| formula | symmetry | functional | result |
|---|---|---|---|
| AuIn3O6 | P-1 | HSE06 | computed band gap 2.6 eV |
| orthorhombic Gd3RuO7 (001) surface | Cmc21 | r²SCAN | surface formation energy 1.2 J m⁻² |
| rhombohedral Li2HfTeO6 | R3 | r²SCAN | cell volume per atom 11 Å³/atom |
| Zn3Mo2O9 | P21/m | HSE06 | computed lowest direct bandgap 4.58 eV; computed SOC-corrected band gap 4.49 eV |